According to PBE, Rh3Cu2Pd intermetallic (P-62m, hexagonal) has a formation energy of 0.1 eV atom⁻¹.

According to PBE+D2, In2PSb (Pmn2_1, orthorhombic) (remark: doubtful: it includes the strain energy of another functional's geometry) has a formation energy of 0.1 eV atom⁻¹.